First-principles data

r²SCAN with spin–orbit coupling predicts that holes in SiC (space group P63mc) has a 600 K Seebeck coefficient when doped to 1e+21 carriers per cubic centimeter of 121 μV/K.

r²SCAN with spin–orbit coupling predicts that conduction electrons in Al2Cu2Te3S (space group C2) has a 600 K Seebeck coefficient when doped to 1e+18 carriers per cubic centimeter of -426 μV/K, a 600 K Seebeck coefficient when doped to 1e+19 carriers per cubic centimeter of -240 μV/K, a 600 K Seebeck coefficient when doped to 1e+20 carriers per cubic centimeter of -132 μV/K and a 600 K Seebeck coefficient when doped to 1e+21 carriers per cubic centimeter of -77 μV/K.

HSE06 with spin–orbit coupling gives electrons in BaAgSb (space group P63/mmc) a 600 K Seebeck coefficient when doped to 1e+18 carriers per cubic centimeter of -176 μV/K, a 600 K Seebeck coefficient when doped to 1e+19 carriers per cubic centimeter of -372 μV/K, a 600 K Seebeck coefficient when doped to 1e+20 carriers per cubic centimeter of -198 μV/K and a 600 K Seebeck coefficient when doped to 1e+21 carriers per cubic centimeter of -85 μV/K.

HSE06 with spin–orbit coupling predicts that p-type transport in AlYSr2S5 (space group Cmc2_1) has a 600 K Seebeck coefficient when doped to 1e+18 carriers per cubic centimeter of 623 μV/K, a 600 K Seebeck coefficient when doped to 1e+19 carriers per cubic centimeter of 426 μV/K, a 600 K Seebeck coefficient when doped to 1e+20 carriers per cubic centimeter of 238 μV/K and a 600 K Seebeck coefficient when doped to 1e+21 carriers per cubic centimeter of 104 μV/K.

r²SCAN with spin–orbit coupling predicts that electrons in BaZn(SeO4)2 (space group R-3) has a 600 K Seebeck coefficient when doped to 1e+18 carriers per cubic centimeter of -496 μV/K, a 600 K Seebeck coefficient when doped to 1e+19 carriers per cubic centimeter of -301 μV/K and a 600 K Seebeck coefficient when doped to 1e+20 carriers per cubic centimeter of -127 μV/K.

HSE06 with spin–orbit coupling predicts that p-type transport in β-SrSi2 (space group I4_1/amd) has a 600 K Seebeck coefficient when doped to 1e+18 carriers per cubic centimeter of -3 μV/K, a 600 K Seebeck coefficient when doped to 1e+19 carriers per cubic centimeter of -3 μV/K, a 600 K Seebeck coefficient when doped to 1e+20 carriers per cubic centimeter of -3 μV/K and a 600 K Seebeck coefficient when doped to 1e+21 carriers per cubic centimeter of -1 μV/K.

r²SCAN with spin–orbit coupling predicts that conduction electrons in InSe3 (space group P1) (remark: The undoped crystal's own electrons and holes change the coefficient by 10 μV/K or more up to 10¹⁸ per cm³ at 900 K, and the second set's often at heavier doping and lower temperature too. Those values hang on the gap, and on giving electrons and holes the same relaxation time. r2SCAN usually makes a gap too narrow. HSE06 gives these bands a gap of 1.37 eV) has a 600 K Seebeck coefficient when doped to 1e+18 carriers per cubic centimeter of -518 μV/K, a 600 K Seebeck coefficient when doped to 1e+19 carriers per cubic centimeter of -325 μV/K, a 600 K Seebeck coefficient when doped to 1e+20 carriers per cubic centimeter of -159 μV/K and a 600 K Seebeck coefficient when doped to 1e+21 carriers per cubic centimeter of -41 μV/K.

r²SCAN with spin–orbit coupling predicts that holes in MoO2F2 (space group Pmc21) has a 600 K Seebeck coefficient when doped to 1e+18 carriers per cubic centimeter of 697 μV/K, a 600 K Seebeck coefficient when doped to 1e+19 carriers per cubic centimeter of 498 μV/K, a 600 K Seebeck coefficient when doped to 1e+20 carriers per cubic centimeter of 300 μV/K and a 600 K Seebeck coefficient when doped to 1e+21 carriers per cubic centimeter of 105 μV/K.

r²SCAN with spin–orbit coupling predicts that conduction electrons in SnS (space group Cmc2_1) has a 600 K Seebeck coefficient when doped to 1e+18 carriers per cubic centimeter of -486 μV/K, a 600 K Seebeck coefficient when doped to 1e+19 carriers per cubic centimeter of -293 μV/K, a 600 K Seebeck coefficient when doped to 1e+20 carriers per cubic centimeter of -146 μV/K and a 600 K Seebeck coefficient when doped to 1e+21 carriers per cubic centimeter of -80 μV/K.

r²SCAN with spin–orbit coupling gives p-type transport in SrGeO3 (space group C2/c) a 600 K Seebeck coefficient when doped to 1e+18 carriers per cubic centimeter of 777 μV/K, a 600 K Seebeck coefficient when doped to 1e+19 carriers per cubic centimeter of 578 μV/K, a 600 K Seebeck coefficient when doped to 1e+20 carriers per cubic centimeter of 380 μV/K and a 600 K Seebeck coefficient when doped to 1e+21 carriers per cubic centimeter of 184 μV/K.

HSE06 with spin–orbit coupling predicts that conduction electrons in SnGaSr (space group P6_3/mmc) has a 600 K Seebeck coefficient when doped to 1e+18 carriers per cubic centimeter of -15 μV/K, a 600 K Seebeck coefficient when doped to 1e+19 carriers per cubic centimeter of -16 μV/K, a 600 K Seebeck coefficient when doped to 1e+20 carriers per cubic centimeter of -17 μV/K and a 600 K Seebeck coefficient when doped to 1e+21 carriers per cubic centimeter of -28 μV/K.

HSE06 with spin–orbit coupling gives conduction electrons in RuTaP (space group Pnma) a 600 K Seebeck coefficient when doped to 1e+18 carriers per cubic centimeter of -4 μV/K, a 600 K Seebeck coefficient when doped to 1e+19 carriers per cubic centimeter of -4 μV/K, a 600 K Seebeck coefficient when doped to 1e+20 carriers per cubic centimeter of -4 μV/K and a 600 K Seebeck coefficient when doped to 1e+21 carriers per cubic centimeter of -6 μV/K.

HSE06 with spin–orbit coupling gives p-type transport in Ta2CaO6 (space group C2/m) a 600 K Seebeck coefficient when doped to 1e+18 carriers per cubic centimeter of 770 μV/K, a 600 K Seebeck coefficient when doped to 1e+19 carriers per cubic centimeter of 572 μV/K, a 600 K Seebeck coefficient when doped to 1e+20 carriers per cubic centimeter of 376 μV/K and a 600 K Seebeck coefficient when doped to 1e+21 carriers per cubic centimeter of 200 μV/K.

r²SCAN with spin–orbit coupling gives holes in TmBi2O4Br (space group P4/mmm) a 600 K Seebeck coefficient when doped to 1e+18 carriers per cubic centimeter of 688 μV/K, a 600 K Seebeck coefficient when doped to 1e+19 carriers per cubic centimeter of 490 μV/K, a 600 K Seebeck coefficient when doped to 1e+20 carriers per cubic centimeter of 297 μV/K and a 600 K Seebeck coefficient when doped to 1e+21 carriers per cubic centimeter of 133 μV/K.

HSE06 with spin–orbit coupling predicts that p-type transport in NiYBC (space group P4/nmm) has a 600 K Seebeck coefficient when doped to 1e+18 carriers per cubic centimeter of -7 μV/K, a 600 K Seebeck coefficient when doped to 1e+19 carriers per cubic centimeter of -7 μV/K, a 600 K Seebeck coefficient when doped to 1e+20 carriers per cubic centimeter of -7 μV/K and a 600 K Seebeck coefficient when doped to 1e+21 carriers per cubic centimeter of -7 μV/K.

r²SCAN with spin–orbit coupling gives holes in SrH2 (space group P63/mmc) a 600 K Seebeck coefficient when doped to 1e+18 carriers per cubic centimeter of 505 μV/K, a 600 K Seebeck coefficient when doped to 1e+19 carriers per cubic centimeter of 309 μV/K and a 600 K Seebeck coefficient when doped to 1e+20 carriers per cubic centimeter of 128 μV/K.

HSE06 with spin–orbit coupling predicts that conduction electrons in SnZnAg2Te2S2 (space group Fmm2) has a 600 K Seebeck coefficient when doped to 1e+18 carriers per cubic centimeter of -133 μV/K, a 600 K Seebeck coefficient when doped to 1e+19 carriers per cubic centimeter of -160 μV/K and a 600 K Seebeck coefficient when doped to 1e+20 carriers per cubic centimeter of -93 μV/K.

HSE06 with spin–orbit coupling predicts that holes in BaSnF6 (space group R-3) (remark: The holes are so heavy that they may hop rather than move in bands, which the calculation assumes) has a 600 K Seebeck coefficient when doped to 1e+18 carriers per cubic centimeter of 939 μV/K, a 600 K Seebeck coefficient when doped to 1e+19 carriers per cubic centimeter of 741 μV/K, a 600 K Seebeck coefficient when doped to 1e+20 carriers per cubic centimeter of 542 μV/K and a 600 K Seebeck coefficient when doped to 1e+21 carriers per cubic centimeter of 343 μV/K.

r²SCAN with spin–orbit coupling gives conduction electrons in BiCa4AsO (space group I4mm) a 600 K Seebeck coefficient when doped to 1e+18 carriers per cubic centimeter of -462 μV/K, a 600 K Seebeck coefficient when doped to 1e+19 carriers per cubic centimeter of -269 μV/K, a 600 K Seebeck coefficient when doped to 1e+20 carriers per cubic centimeter of -115 μV/K and a 600 K Seebeck coefficient when doped to 1e+21 carriers per cubic centimeter of -58 μV/K.

r²SCAN with spin–orbit coupling predicts that holes in PtHg4 (space group Im-3m) (remark: The undoped crystal's own electrons and holes change the coefficient by 10 μV/K or more up to 10²¹ per cm³ at 300 K, up to 10²¹ at 600 K and up to 10²¹ at 900 K, and the second set's often at heavier doping and lower temperature too. Those values hang on the overlap, and on giving electrons and holes the same relaxation time. HSE06 gives these bands no gap) has a 600 K Seebeck coefficient when doped to 1e+18 carriers per cubic centimeter of 32 μV/K, a 600 K Seebeck coefficient when doped to 1e+19 carriers per cubic centimeter of 32 μV/K, a 600 K Seebeck coefficient when doped to 1e+20 carriers per cubic centimeter of 32 μV/K and a 600 K Seebeck coefficient when doped to 1e+21 carriers per cubic centimeter of 24 μV/K.

HSE06 with spin–orbit coupling gives conduction electrons in YO4N (space group Pcca) (remark: The electrons are so heavy that they may hop rather than move in bands, which the calculation assumes) a 600 K Seebeck coefficient when doped to 1e+18 carriers per cubic centimeter of -826 μV/K, a 600 K Seebeck coefficient when doped to 1e+19 carriers per cubic centimeter of -628 μV/K, a 600 K Seebeck coefficient when doped to 1e+20 carriers per cubic centimeter of -429 μV/K and a 600 K Seebeck coefficient when doped to 1e+21 carriers per cubic centimeter of -228 μV/K.

r²SCAN with spin–orbit coupling gives p-type transport in MgGeF6 (space group Fm-3m) a 600 K Seebeck coefficient when doped to 1e+18 carriers per cubic centimeter of 868 μV/K, a 600 K Seebeck coefficient when doped to 1e+19 carriers per cubic centimeter of 669 μV/K, a 600 K Seebeck coefficient when doped to 1e+20 carriers per cubic centimeter of 471 μV/K and a 600 K Seebeck coefficient when doped to 1e+21 carriers per cubic centimeter of 272 μV/K.

HSE06 with spin–orbit coupling predicts that p-type transport in pyrite-type NiAs2 has a 600 K Seebeck coefficient when doped to 1e+18 carriers per cubic centimeter of 49 μV/K, a 600 K Seebeck coefficient when doped to 1e+19 carriers per cubic centimeter of 49 μV/K, a 600 K Seebeck coefficient when doped to 1e+20 carriers per cubic centimeter of 51 μV/K and a 600 K Seebeck coefficient when doped to 1e+21 carriers per cubic centimeter of 51 μV/K.

r²SCAN with spin–orbit coupling gives conduction electrons in AuLaSrO3 (space group Cmcm) a 600 K Seebeck coefficient when doped to 1e+18 carriers per cubic centimeter of -657 μV/K, a 600 K Seebeck coefficient when doped to 1e+19 carriers per cubic centimeter of -458 μV/K, a 600 K Seebeck coefficient when doped to 1e+20 carriers per cubic centimeter of -260 μV/K and a 600 K Seebeck coefficient when doped to 1e+21 carriers per cubic centimeter of -72 μV/K.

r²SCAN with spin–orbit coupling predicts that holes in Mg5CdO6 (space group C2/m) has a 600 K Seebeck coefficient when doped to 1e+18 carriers per cubic centimeter of 669 μV/K, a 600 K Seebeck coefficient when doped to 1e+19 carriers per cubic centimeter of 471 μV/K, a 600 K Seebeck coefficient when doped to 1e+20 carriers per cubic centimeter of 278 μV/K and a 600 K Seebeck coefficient when doped to 1e+21 carriers per cubic centimeter of 125 μV/K.

r²SCAN with spin–orbit coupling gives holes in BaGa(BO3)F2 (space group P63/m) a 600 K Seebeck coefficient when doped to 1e+18 carriers per cubic centimeter of 822 μV/K, a 600 K Seebeck coefficient when doped to 1e+19 carriers per cubic centimeter of 623 μV/K, a 600 K Seebeck coefficient when doped to 1e+20 carriers per cubic centimeter of 425 μV/K and a 600 K Seebeck coefficient when doped to 1e+21 carriers per cubic centimeter of 225 μV/K.

HSE06 with spin–orbit coupling gives conduction electrons in Heusler GaVRu2 a 600 K Seebeck coefficient when doped to 1e+18 carriers per cubic centimeter of -9 μV/K, a 600 K Seebeck coefficient when doped to 1e+19 carriers per cubic centimeter of -26 μV/K, a 600 K Seebeck coefficient when doped to 1e+20 carriers per cubic centimeter of -116 μV/K and a 600 K Seebeck coefficient when doped to 1e+21 carriers per cubic centimeter of -58 μV/K.

HSE06 with spin–orbit coupling predicts that holes in Zn3Al2SeS5 (space group R3) has a 600 K Seebeck coefficient when doped to 1e+18 carriers per cubic centimeter of 676 μV/K, a 600 K Seebeck coefficient when doped to 1e+19 carriers per cubic centimeter of 478 μV/K, a 600 K Seebeck coefficient when doped to 1e+20 carriers per cubic centimeter of 281 μV/K and a 600 K Seebeck coefficient when doped to 1e+21 carriers per cubic centimeter of 101 μV/K.

r²SCAN with spin–orbit coupling predicts that p-type transport in Nb3Y11O24 (space group P1) (remark: The holes are so heavy that they may hop rather than move in bands, which the calculation assumes) has a 600 K Seebeck coefficient when doped to 1e+18 carriers per cubic centimeter of 781 μV/K, a 600 K Seebeck coefficient when doped to 1e+19 carriers per cubic centimeter of 582 μV/K, a 600 K Seebeck coefficient when doped to 1e+20 carriers per cubic centimeter of 384 μV/K and a 600 K Seebeck coefficient when doped to 1e+21 carriers per cubic centimeter of 182 μV/K.

r²SCAN+U with spin–orbit coupling predicts that p-type transport in AlCoLa2O6 (space group R-3) has a 600 K Seebeck coefficient when doped to 1e+18 carriers per cubic centimeter of 869 μV/K, a 600 K Seebeck coefficient when doped to 1e+19 carriers per cubic centimeter of 671 μV/K, a 600 K Seebeck coefficient when doped to 1e+20 carriers per cubic centimeter of 472 μV/K and a 600 K Seebeck coefficient when doped to 1e+21 carriers per cubic centimeter of 276 μV/K.

r²SCAN with spin–orbit coupling gives p-type transport in Pd2BaSe4 (space group P2_1/m) (remark: The undoped crystal's own electrons and holes change the coefficient by 10 μV/K or more up to 10¹⁸ per cm³ at 600 K and up to 10¹⁹ at 900 K, and the second set's often at heavier doping and lower temperature too. Those values, of which some even have their sign reversed, hang on the gap, and on giving electrons and holes the same relaxation time. r2SCAN usually makes a gap too narrow. HSE06 gives these bands a gap of 1.09 eV) a 600 K Seebeck coefficient when doped to 1e+18 carriers per cubic centimeter of 544 μV/K, a 600 K Seebeck coefficient when doped to 1e+19 carriers per cubic centimeter of 494 μV/K, a 600 K Seebeck coefficient when doped to 1e+20 carriers per cubic centimeter of 304 μV/K and a 600 K Seebeck coefficient when doped to 1e+21 carriers per cubic centimeter of 140 μV/K.

r²SCAN with spin–orbit coupling predicts that p-type transport in rhombohedral BiBa2SbO6 has a 600 K Seebeck coefficient when doped to 1e+18 carriers per cubic centimeter of 708 μV/K, a 600 K Seebeck coefficient when doped to 1e+19 carriers per cubic centimeter of 509 μV/K, a 600 K Seebeck coefficient when doped to 1e+20 carriers per cubic centimeter of 312 μV/K and a 600 K Seebeck coefficient when doped to 1e+21 carriers per cubic centimeter of 118 μV/K.